{"compound": "CuCrSbO₆", "space_group": "P4₂nm", "method": "r²SCAN+U", "electrons per atom (filled shells, Sb 5p)": 1.0, "band centre from the valence band top (filled shells, Sb 5p) [eV]": -5.35, "electrons per atom (filled shells, O 2p)": 5.0, "band centre from the valence band top (filled shells, O 2p) [eV]": -3.25}
{"compound": "La₃Ni₂Pt₇", "space_group": "R3̄m", "method": "r2SCAN", "bulk modulus [GPa]": 162}
{"compound": "Mg₃Rh₂Zn₄", "space_group": "C2/m", "method": "r2SCAN", "resistivity times mean free path along worst axis [×10⁻¹⁶ Ω m²]": 15.9}
{"compound": "Ti2CdC", "space_group": "P63/mmc", "method": "r2SCAN", "absorption of a small sphere in water (400 to 700 nm) [μm²/μm³]": 16, "absorption of a small sphere in water (700 to 1350 nm) [μm²/μm³]": 6.9}